Relaxed structures from a DFT study of interstitial H in amorphous Sn-Zn oxide (Sn:Zn = 2:1)

They can include metastable forms and reference structures, such as a clean host or a free molecule. Learned potentials proposed many of the starting structures, and made any amorphous part.

A periodic cell (HO95Sn38Zn19, charge -1), relaxed in r2SCAN:
153
Lattice="12.4927 0 0 0 12.4927 0 0 0 12.4927" pbc="T T T"
O 4.029 5.821 0.019
O 0.32 0.99 0.142
O 11.537 3.592 0.095
Sn 4.112 3.798 0.051
O 1.609 10.409 0.062
O 9.338 1.732 0.18
O 8.457 4.16 0.243
O 8.202 7.13 0.156
Sn 3.832 9.825 0.152
O 2.89 2.023 0.252
O 10.792 9.219 0.265
Sn 0.942 2.872 0.369
O 5.834 3.022 0.431
O 10.537 6.106 0.406
O 0.761 7.355 0.449
O 5.272 8.28 0.464
Sn 7.762 11.611 0.466
O 1.624 4.731 0.89
Sn 2.599 6.904 0.981
O 8.118 9.699 1.123
Zn 12.205 10.322 1.142
Sn 9.823 7.769 1.335
Sn 9.906 3.327 1.426
O 11.053 11.941 1.383
O 3.085 8.68 1.874
O 5.129 10.417 1.89
O 2.396 12.388 1.909
O 3.8 3.513 2.18
O 8.247 12.298 2.229
Sn 3.551 1.497 2.357
Zn 5.09 8.522 2.436
O 10.895 1.962 2.547
O 1.299 2.453 2.47
O 8.245 2.82 2.586
O 11.388 7.719 2.631
O 5.455 0.726 2.774
O 9.902 4.844 2.767
O 8.592 7.723 2.907
O 0.471 10.277 2.914
Sn 2.037 4.376 2.978
O 2.764 6.229 2.954
Zn 8.276 9.651 3.128
Sn 10.201 12.402 3.144
Zn 7.361 1.271 3.251
O 0.046 4.468 3.491
Zn 2.124 9.22 3.482
O 10.056 10.372 3.463
Sn 5.211 11.355 3.612
Zn 1.387 11.972 3.607
Zn 11.22 5.986 3.666
Sn 12.268 2.443 3.956
O 6.791 5.046 4.008
Zn 7.161 6.929 3.955
O 5.382 7.682 4.038
Sn 8.534 4.156 4.079
Sn 11.591 9.167 4.065
O 12.006 0.302 4.194
O 3.038 0.866 4.186
O 6.799 10.173 4.232
O 3.552 10.353 4.32
O 8.917 0.631 4.521
Zn 3.988 6.614 4.673
O 2.614 3.769 4.814
O 0.903 8.581 4.85
O 11.022 7.452 5.188
O 10.808 2.733 5.394
O 7.727 2.852 5.395
O 9.737 5.174 5.449
O 5.31 11.965 5.505
O 0.917 1.93 5.604
O 8.003 7.902 5.552
O 1.502 11.492 5.646
O 5.048 2.437 5.772
O 11.478 10.251 5.793
Sn 3.04 1.974 5.854
Zn 0.366 6.984 5.911
Sn 6.056 4.196 6.037
O 4.379 5.276 6.046
O 2.501 6.892 6.045
O 0.444 5.045 6.119
Sn 6.975 9.511 6.157
Sn 3.543 11.027 6.243
Sn 0.041 0.221 6.339
Sn 9.157 1.606 6.293
H 7.077 5.515 6.373
Zn 6.023 0.949 6.504
Sn 9.528 6.956 6.49
Sn 2.433 4.84 6.602
Zn 0.743 9.758 6.659
O 8.419 10.735 6.745
Sn 11.204 4.165 6.819
O 10.591 0.246 6.915
O 5.107 9.786 6.96
O 3.494 0.37 7.117
O 7.667 0.877 7.434
O 2.553 9.649 7.401
Sn 10.321 10.472 7.388
O 2.822 3.093 7.586
O 9.444 3.232 7.61
O 10.942 5.98 7.663
O 8.312 6.103 7.912
Sn 2.558 7.648 7.913
O 0.542 7.854 7.852
O 10.087 8.451 7.882
O 6.303 3.743 8.041
O 0.889 0.878 8.067
O 7.024 8.649 8.081
O 12.24 10.994 8.082
O 12.228 3.401 8.309
O 2.326 5.668 8.472
Zn 7.984 11.776 8.499
Zn 2.806 0.895 8.88
Sn 8.116 4.167 8.862
O 4.147 7.737 9.031
Sn 5.362 9.387 9.021
Sn 11.57 7.157 9.164
O 9.726 11.082 9.192
O 6.284 11.25 9.165
Sn 8.006 7.482 9.373
Zn 5.381 2.827 9.492
Sn 12.464 12.411 9.525
Zn 2.377 4.062 9.568
O 4.546 1.09 9.787
O 7.318 2.731 10.124
Sn 11.691 3.546 10.169
O 9.77 4.139 10.243
O 9.82 6.99 10.189
O 7.516 5.615 10.283
O 11.944 8.798 10.298
O 1.807 0.033 10.376
O 11.279 1.425 10.356
O 12.251 5.627 10.364
O 4.213 10.265 10.44
O 4.052 3.862 10.542
O 6.19 7.97 10.453
O 8.455 9.108 10.658
O 1.101 3.252 10.84
Sn 5.319 12.04 10.776
Sn 10.272 9.969 10.888
Zn 4.455 7.074 10.977
O 11.797 11.38 11.143
Sn 9.119 5.63 11.551
Zn 0.949 8.771 11.569
O 2.925 8.164 11.71
O 9.303 11.643 11.721
O 6.776 0.597 11.947
O 6.369 10.618 11.907
Sn 7.49 2.496 12.046
Sn 10.835 0.458 12.148
Sn 7.062 8.709 12.169
Zn 12.347 5.806 12.327
O 3.99 11.893 12.354
Sn 2.033 12.402 12.369

A periodic cell (HO95Sn38Zn19, charge -1), relaxed in HSE06:
153
Lattice="12.4927 0 0 0 12.4927 0 0 0 12.4927" pbc="T T T"
O 4.082 5.845 0.033
O 0.315 0.986 0.127
Sn 4.049 3.817 0.093
O 8.18 7.162 0.144
O 1.596 10.409 0.065
O 9.36 1.763 0.169
O 11.578 3.667 0.18
Sn 3.795 9.816 0.153
O 2.879 1.982 0.265
O 8.469 4.167 0.252
O 10.783 9.237 0.26
Sn 0.944 2.853 0.366
O 5.804 3.072 0.377
O 10.488 6.145 0.404
O 0.783 7.238 0.424
O 5.267 8.325 0.425
Sn 7.791 11.635 0.463
O 1.849 4.611 0.842
Sn 2.62 6.87 0.969
O 8.12 9.72 1.111
Zn 12.181 10.353 1.163
Sn 9.794 7.808 1.323
Sn 9.91 3.334 1.44
O 11.043 11.973 1.38
O 3.059 8.648 1.86
O 5.081 10.404 1.906
O 2.387 12.377 1.909
O 3.841 3.434 2.221
O 8.268 12.303 2.224
Sn 3.567 1.447 2.356
Zn 5.068 8.505 2.406
O 1.282 2.445 2.465
O 10.888 1.977 2.566
O 8.245 2.834 2.586
O 11.362 7.751 2.613
O 5.453 0.682 2.783
O 9.914 4.826 2.795
O 2.781 6.179 2.923
O 8.575 7.759 2.886
O 0.458 10.277 2.929
Sn 2.085 4.325 2.971
Zn 8.284 9.688 3.13
Zn 7.374 1.27 3.242
Sn 10.216 12.418 3.151
O 0.093 4.475 3.466
Zn 2.111 9.22 3.478
O 10.074 10.393 3.465
Zn 11.249 5.998 3.614
Sn 5.205 11.323 3.622
Zn 1.37 11.984 3.618
Zn 7.159 6.941 3.945
Sn 12.272 2.462 3.951
O 6.808 5.057 4.023
O 5.371 7.666 4.004
Sn 8.53 4.157 4.089
Sn 11.583 9.161 4.07
O 12.005 0.321 4.194
O 3.031 0.877 4.187
O 6.796 10.17 4.255
O 3.536 10.357 4.331
O 8.936 0.642 4.518
Zn 4.005 6.579 4.662
O 2.618 3.766 4.821
O 0.886 8.569 4.845
O 11.009 7.431 5.165
O 10.822 2.743 5.398
O 7.738 2.845 5.392
O 9.715 5.162 5.473
O 5.282 11.97 5.493
O 0.923 1.934 5.586
O 8 7.896 5.565
O 1.482 11.504 5.661
O 5.053 2.434 5.792
O 11.462 10.213 5.804
Sn 3.047 1.977 5.851
Zn 0.355 6.984 5.927
O 4.382 5.255 6.048
O 2.51 6.881 6.045
Sn 6.053 4.18 6.07
O 0.442 5.042 6.12
Sn 6.989 9.504 6.171
Sn 3.539 11.03 6.24
Sn 0.048 0.256 6.342
Sn 9.172 1.614 6.287
H 7.101 5.471 6.387
Zn 6.042 0.938 6.48
Sn 9.528 6.952 6.485
Sn 2.428 4.838 6.597
Zn 0.743 9.773 6.656
Sn 11.189 4.182 6.804
O 8.432 10.712 6.756
O 10.607 0.254 6.896
O 5.132 9.817 6.968
O 3.467 0.362 7.107
O 7.69 0.863 7.405
O 2.566 9.638 7.37
Sn 10.33 10.467 7.394
O 2.809 3.097 7.56
O 9.436 3.239 7.612
O 10.95 5.994 7.645
O 8.325 6.109 7.92
Sn 2.564 7.645 7.897
O 0.556 7.851 7.871
O 10.101 8.445 7.872
O 0.882 0.876 8.075
O 6.302 3.737 8.071
O 7.022 8.642 8.082
O 12.229 11.002 8.093
O 12.194 3.394 8.282
O 2.342 5.672 8.457
Zn 7.985 11.775 8.495
Zn 2.824 0.857 8.89
Sn 8.114 4.168 8.867
O 4.135 7.768 9.026
Sn 5.369 9.395 9.016
Sn 11.548 7.171 9.149
O 9.727 11.068 9.187
O 6.298 11.242 9.191
Sn 8.004 7.482 9.372
Sn 12.465 12.414 9.527
Zn 5.375 2.845 9.559
Zn 2.36 4.086 9.581
O 4.566 1.067 9.799
Sn 11.674 3.551 10.129
O 7.326 2.756 10.153
O 9.805 6.977 10.178
O 9.769 4.147 10.26
O 7.516 5.621 10.275
O 12.225 5.626 10.32
O 11.92 8.781 10.315
O 1.797 0.026 10.386
O 11.288 1.433 10.357
O 6.205 7.989 10.441
O 4.244 10.256 10.45
O 3.996 3.839 10.586
O 8.473 9.106 10.657
O 1.051 3.268 10.842
Sn 5.329 12.031 10.796
Sn 10.274 9.979 10.884
Zn 4.469 7.107 10.989
O 11.784 11.394 11.129
Sn 9.088 5.645 11.556
Zn 0.93 8.735 11.599
O 2.909 8.165 11.718
O 9.312 11.66 11.713
O 6.401 10.653 11.916
O 6.783 0.62 11.981
Sn 10.834 0.468 12.139
Sn 7.479 2.521 12.07
Sn 7.062 8.744 12.152
Zn 12.264 5.781 12.277
O 3.974 11.861 12.351
Sn 2.031 12.4 12.374

A periodic cell (HO95Sn38Zn19, charge -1), relaxed in r2SCAN:
153
Lattice="12.4927 0 0 0 12.4927 0 0 0 12.4927" pbc="T T T"
O 4.047 5.868 0.023
O 0.319 0.975 0.129
O 9.436 1.839 0.053
O 11.588 3.646 0.146
Sn 4.006 3.847 0.052
O 1.602 10.4 0.087
O 2.905 2.005 0.249
O 8.46 4.276 0.189
O 8.236 7.126 0.164
Sn 3.874 9.835 0.166
Sn 0.95 2.84 0.344
O 10.609 6.159 0.339
O 10.806 9.221 0.297
O 5.905 3.502 0.365
O 5.317 8.3 0.435
O 0.794 7.322 0.479
Sn 7.742 11.64 0.523
O 1.741 4.657 0.839
Sn 2.64 6.933 1.007
O 8.111 9.723 1.134
Zn 12.224 10.344 1.141
Sn 9.945 3.322 1.429
Sn 9.883 7.742 1.363
O 11.062 11.949 1.364
O 3.152 8.681 1.905
O 5.18 10.427 1.879
O 2.377 12.373 1.898
O 7.881 2.724 1.99
Sn 7.278 4.751 2.023
O 3.803 3.491 2.206
O 8.238 12.357 2.271
Sn 3.519 1.479 2.387
Zn 5.195 8.54 2.429
O 1.279 2.429 2.467
O 10.785 1.947 2.59
O 9.487 4.867 2.576
O 5.423 0.76 2.766
O 11.333 7.582 2.764
O 8.569 7.701 2.872
O 0.482 10.229 2.911
Sn 1.978 4.349 2.985
O 2.738 6.191 2.957
Zn 8.283 9.618 3.131
Sn 10.199 12.347 3.125
Zn 7.48 1.469 3.429
O 12.425 4.406 3.432
O 10.074 10.322 3.436
Zn 2.163 9.218 3.499
Sn 5.243 11.395 3.594
Zn 1.391 11.947 3.601
Zn 10.87 5.787 3.678
O 5.49 7.45 3.868
Sn 12.219 2.4 3.957
O 12.016 0.276 4.14
Zn 7.305 6.936 4.109
Sn 11.621 9.154 4.096
O 3.006 0.809 4.2
O 6.78 10.123 4.208
O 3.619 10.326 4.307
O 9.011 0.608 4.534
Zn 4.054 6.543 4.609
O 2.617 3.738 4.806
O 7.335 5.136 4.941
O 0.963 8.581 4.876
H 8.285 4.875 5.063
O 7.426 2.448 5.28
O 9.976 5.292 5.409
O 11.08 7.679 5.384
O 10.857 2.682 5.456
O 5.366 11.928 5.512
O 0.893 1.876 5.59
O 8.09 8.01 5.581
O 1.522 11.451 5.621
Zn 0.397 6.966 5.846
O 11.525 10.399 5.773
Sn 2.946 1.882 5.9
O 4.914 2.287 5.876
O 4.582 5.172 5.942
Sn 6.094 3.889 6.003
O 2.665 6.849 6.013
O 0.527 5.072 6.099
Sn 7.008 9.591 6.169
Sn 3.562 10.995 6.226
Sn 0.011 0.144 6.298
Sn 9.176 1.646 6.265
Zn 6.202 0.908 6.378
Sn 9.592 6.987 6.517
Sn 2.534 4.827 6.562
Sn 11.229 4.231 6.745
Zn 0.754 9.736 6.687
O 8.439 10.814 6.748
O 10.599 0.25 6.958
O 5.125 9.773 6.957
O 3.437 0.286 7.139
O 2.586 9.62 7.387
Sn 10.332 10.492 7.389
O 7.747 0.925 7.51
O 9.373 3.341 7.49
O 2.793 3.088 7.591
O 10.958 5.986 7.737
O 8.246 6.107 7.804
O 0.608 7.836 7.84
Sn 2.622 7.631 7.882
O 10.061 8.491 7.937
O 0.887 0.816 8.026
O 6.367 3.811 7.984
O 7.06 8.713 8.074
O 12.25 10.907 8.128
O 12.199 3.385 8.235
O 2.421 5.652 8.428
Zn 8.032 11.828 8.551
Zn 2.828 0.802 8.901
Sn 8.156 4.194 8.874
O 4.18 7.75 9.043
Sn 5.389 9.406 9.022
Sn 11.651 7.172 9.169
O 9.758 11.101 9.215
O 6.312 11.275 9.167
Sn 8.055 7.514 9.3
Zn 5.413 2.86 9.532
Zn 2.386 4.004 9.494
Sn 12.454 12.388 9.496
O 4.561 1.11 9.8
Sn 11.723 3.537 10.101
O 9.864 7.019 10.125
O 7.297 2.816 10.202
O 9.809 4.142 10.233
O 7.583 5.671 10.24
O 11.306 1.422 10.323
O 11.98 8.79 10.336
O 1.796 0.005 10.374
O 12.298 5.612 10.353
O 6.236 7.993 10.435
O 4.235 10.28 10.433
O 4.026 3.858 10.538
O 8.498 9.102 10.658
O 1.106 3.224 10.809
Sn 5.332 12.05 10.774
Sn 10.291 9.975 10.905
Zn 4.49 7.117 10.986
O 11.799 11.381 11.147
Sn 9.208 5.697 11.484
Zn 0.977 8.76 11.596
O 2.946 8.197 11.732
O 9.275 11.665 11.744
O 6.407 10.653 11.889
Sn 10.835 0.458 12.117
O 6.698 0.658 12.058
Sn 7.479 2.501 12.161
Sn 7.112 8.728 12.15
Zn 12.415 5.764 12.315
O 3.993 11.889 12.353
Sn 2.031 12.379 12.363

A periodic cell (HO95Sn38Zn19, charge -1), relaxed in HSE06:
153
Lattice="12.4927 0 0 0 12.4927 0 0 0 12.4927" pbc="T T T"
O 9.456 1.855 0.043
O 4.052 5.865 0.025
O 0.325 0.976 0.111
Sn 3.994 3.844 0.079
O 8.225 7.148 0.149
O 1.595 10.403 0.093
O 11.613 3.678 0.196
O 8.468 4.28 0.186
Sn 3.85 9.821 0.178
O 2.9 1.989 0.253
Sn 0.956 2.832 0.339
O 10.578 6.189 0.325
O 10.792 9.235 0.292
O 5.898 3.5 0.357
O 5.317 8.319 0.404
O 0.807 7.264 0.452
Sn 7.777 11.655 0.517
O 1.823 4.602 0.829
Sn 2.639 6.902 1
O 8.112 9.738 1.128
Zn 12.202 10.363 1.159
Sn 9.957 3.321 1.422
Sn 9.862 7.764 1.351
O 11.06 11.981 1.363
O 3.132 8.646 1.895
O 5.134 10.393 1.895
O 2.365 12.378 1.898
O 7.886 2.725 1.967
Sn 7.303 4.75 2.018
O 3.811 3.444 2.221
O 8.26 12.359 2.264
Sn 3.522 1.452 2.389
Zn 5.177 8.501 2.403
O 1.257 2.43 2.461
O 10.779 1.963 2.603
O 9.5 4.854 2.566
O 11.306 7.61 2.746
O 5.398 0.711 2.761
O 2.741 6.15 2.933
O 8.55 7.715 2.852
O 0.469 10.23 2.924
Sn 1.99 4.316 2.984
Zn 8.289 9.636 3.133
Sn 10.211 12.359 3.13
Zn 7.506 1.478 3.42
O 10.085 10.341 3.44
O 12.448 4.405 3.451
Zn 2.15 9.216 3.494
Sn 5.231 11.363 3.595
Zn 1.371 11.962 3.614
Zn 10.864 5.796 3.679
O 5.482 7.425 3.848
Sn 12.215 2.41 3.96
O 12.008 0.293 4.146
Zn 7.301 6.937 4.114
Sn 11.613 9.149 4.099
O 2.986 0.835 4.2
O 6.778 10.124 4.23
O 3.597 10.335 4.314
O 9.024 0.631 4.525
Zn 4.062 6.503 4.604
O 2.612 3.745 4.812
O 0.947 8.572 4.87
O 7.32 5.13 4.959
H 8.267 4.879 5.088
O 7.418 2.448 5.284
O 11.065 7.646 5.347
O 9.962 5.293 5.421
O 10.859 2.692 5.462
O 5.331 11.942 5.488
O 0.893 1.882 5.584
O 8.089 8.002 5.592
O 1.504 11.469 5.637
O 11.513 10.358 5.782
Sn 2.947 1.894 5.899
O 4.91 2.293 5.898
Zn 0.387 6.973 5.868
Sn 6.091 3.883 6.021
O 4.577 5.151 5.951
O 2.672 6.841 6.018
O 0.524 5.075 6.119
Sn 7.023 9.58 6.18
Sn 3.563 11.003 6.221
Sn 0.022 0.176 6.317
Zn 6.212 0.907 6.345
Sn 9.183 1.653 6.259
Sn 9.596 6.989 6.521
Sn 2.525 4.829 6.564
Sn 11.219 4.243 6.737
Zn 0.762 9.751 6.674
O 8.453 10.787 6.756
O 10.608 0.25 6.93
O 5.154 9.816 6.968
O 3.413 0.285 7.127
O 2.603 9.61 7.352
Sn 10.347 10.494 7.391
O 7.763 0.907 7.478
O 9.364 3.343 7.491
O 2.779 3.098 7.574
O 10.969 6 7.722
O 8.265 6.115 7.817
Sn 2.629 7.63 7.871
O 0.624 7.837 7.863
O 10.095 8.493 7.919
O 0.885 0.83 8.043
O 6.383 3.809 7.99
O 7.057 8.697 8.074
O 12.251 10.94 8.124
O 12.163 3.382 8.221
O 2.443 5.659 8.422
Zn 8.036 11.824 8.542
Zn 2.852 0.769 8.912
Sn 8.161 4.197 8.876
O 4.172 7.781 9.037
Sn 5.399 9.413 9.019
Sn 11.634 7.186 9.158
O 9.764 11.085 9.209
O 6.336 11.259 9.2
Sn 8.044 7.51 9.306
Zn 2.396 4.021 9.506
Sn 12.466 12.398 9.504
Zn 5.422 2.852 9.571
O 4.588 1.077 9.811
Sn 11.715 3.549 10.076
O 9.848 7.012 10.107
O 7.309 2.833 10.22
O 9.812 4.153 10.236
O 7.584 5.671 10.232
O 11.321 1.429 10.325
O 12.272 5.619 10.326
O 11.96 8.783 10.343
O 6.249 8.006 10.428
O 4.266 10.271 10.441
O 1.797 12.49 10.385
O 4.009 3.823 10.57
O 8.512 9.1 10.66
O 1.076 3.252 10.813
Sn 5.346 12.031 10.795
Sn 10.294 9.982 10.899
Zn 4.498 7.147 10.999
O 11.792 11.392 11.133
Sn 9.192 5.709 11.48
Zn 0.967 8.748 11.61
O 2.94 8.201 11.742
O 9.294 11.675 11.74
O 6.431 10.674 11.911
Sn 10.844 0.467 12.109
O 6.725 0.664 12.064
Sn 7.115 8.753 12.141
Sn 7.482 2.511 12.174
Zn 12.368 5.75 12.289
O 3.982 11.857 12.353
Sn 2.034 12.376 12.37

A periodic cell (O95Sn38Zn19), relaxed in r2SCAN:
152
Lattice="12.4927 0 0 0 12.4927 0 0 0 12.4927" pbc="T T T"
O 9.519 1.9 0.043
O 4.141 5.926 0.139
O 1.612 10.394 0.102
O 0.355 1.009 0.17
O 11.707 3.731 0.218
Sn 4.073 3.916 0.228
O 8.189 7.12 0.182
Sn 3.833 9.829 0.18
O 2.993 2.017 0.321
O 8.485 4.269 0.317
O 10.813 9.213 0.314
Sn 1.047 2.858 0.366
O 10.536 6.121 0.429
O 5.312 8.344 0.442
O 0.775 7.285 0.527
Sn 7.762 11.648 0.542
O 6.043 3.708 0.656
O 1.925 4.63 0.884
Sn 2.628 6.912 1.046
O 8.14 9.71 1.129
Zn 12.218 10.333 1.182
Sn 10.093 3.339 1.414
Sn 9.828 7.774 1.379
O 11.084 11.957 1.395
O 3.135 8.671 1.921
O 5.172 10.44 1.894
O 2.384 12.361 1.929
O 7.93 2.497 2.011
O 3.874 3.463 2.333
Sn 7.411 4.381 2.253
O 8.258 12.274 2.317
Sn 3.537 1.452 2.436
Zn 5.165 8.547 2.434
O 1.325 2.442 2.511
O 10.823 1.947 2.608
O 9.422 4.745 2.68
O 5.454 0.733 2.844
O 11.263 7.565 2.799
O 8.49 7.67 2.867
O 0.483 10.202 2.945
O 2.758 6.188 3.015
Sn 2.019 4.342 3.064
Zn 8.279 9.618 3.134
Sn 10.206 12.332 3.163
O 12.432 4.406 3.445
Zn 7.42 1.316 3.503
Zn 2.166 9.176 3.535
O 10.08 10.301 3.456
Sn 5.234 11.351 3.638
Zn 1.411 11.91 3.646
Zn 10.856 5.797 3.742
O 6.587 5.038 3.891
Sn 12.242 2.393 3.989
O 5.423 7.658 4.014
Zn 7.202 6.927 4.093
Sn 11.622 9.134 4.13
O 12.017 0.266 4.171
O 3.012 0.779 4.238
O 6.815 10.139 4.235
O 3.579 10.329 4.329
O 8.984 0.601 4.564
Zn 4.094 6.534 4.665
O 2.669 3.741 4.883
O 0.965 8.549 4.911
O 7.566 2.666 5.198
O 10.013 5.271 5.439
O 11.079 7.673 5.427
O 10.881 2.656 5.487
O 0.917 1.869 5.615
O 8.013 7.872 5.606
O 5.353 11.859 5.561
O 1.519 11.45 5.676
O 4.964 2.225 5.825
O 11.524 10.381 5.803
Sn 2.972 1.864 5.929
Sn 6.1 3.849 5.896
Zn 0.405 6.943 5.884
O 4.662 5.188 6.013
O 0.553 5.052 6.14
O 2.694 6.804 6.085
Sn 6.984 9.518 6.17
Sn 12.488 0.147 6.326
Sn 9.158 1.676 6.274
Sn 3.548 10.963 6.263
Sn 9.588 6.938 6.531
Zn 6.036 0.806 6.598
Sn 2.547 4.8 6.649
Zn 0.744 9.728 6.73
Sn 11.243 4.215 6.767
O 8.424 10.747 6.751
O 10.574 0.243 6.964
O 5.103 9.708 6.975
O 3.513 0.28 7.178
O 2.569 9.608 7.438
Sn 10.319 10.479 7.408
O 7.705 0.909 7.476
O 2.876 3.052 7.641
O 9.414 3.3 7.563
O 10.947 5.957 7.781
O 8.233 6.074 7.82
O 6.404 3.741 7.936
Sn 2.622 7.619 7.936
O 0.61 7.808 7.874
O 0.914 0.803 8.038
O 10.041 8.459 7.965
O 7.061 8.699 8.097
O 12.231 3.371 8.249
O 12.234 10.913 8.159
O 2.451 5.627 8.51
Zn 8.011 11.796 8.524
Zn 2.835 0.853 8.915
Sn 8.155 4.185 8.883
Sn 5.385 9.392 9.039
O 4.175 7.741 9.098
O 6.272 11.29 9.146
Sn 11.629 7.173 9.188
O 9.732 11.094 9.227
Sn 8.07 7.509 9.313
Zn 5.419 2.879 9.541
Sn 12.485 12.393 9.52
Zn 2.482 4.063 9.653
O 4.582 1.127 9.812
Sn 11.745 3.551 10.103
O 9.855 6.994 10.171
O 7.268 2.863 10.288
O 9.809 4.123 10.305
O 7.571 5.654 10.255
O 1.82 0.033 10.406
O 11.355 1.435 10.355
O 12.293 5.617 10.376
O 11.969 8.784 10.362
O 6.248 7.992 10.45
O 4.252 10.262 10.478
O 4.125 3.872 10.705
O 8.513 9.1 10.677
O 1.14 3.248 10.84
Sn 5.324 12.053 10.79
Sn 10.293 9.991 10.921
Zn 4.509 7.13 11.045
O 11.817 11.385 11.167
Sn 9.158 5.689 11.527
Zn 0.961 8.735 11.629
O 2.918 8.166 11.761
O 9.296 11.699 11.768
O 6.455 10.694 11.875
Sn 10.876 0.463 12.145
O 6.685 0.707 12.142
Sn 7.513 2.515 12.228
Sn 7.108 8.748 12.15
Zn 12.33 5.808 12.32
O 4 11.889 12.375
Sn 2.042 12.377 12.396
